Calculated properties

With EAM (force field), we obtain for the Ni-Pt compound Ni₅Pt₃ (I4̄m2, No. 119) a bulk modulus of 206 GPa.

Calculations on Na1 O5 P1 Zr1 (C2/c, No. 15) with HSE06+BSE yield a binding energy of the lowest direct exciton of 1.683 eV, an energy of the lowest bright exciton of 4.668 eV and a refractive index at 589 nm with excitons of 1.854.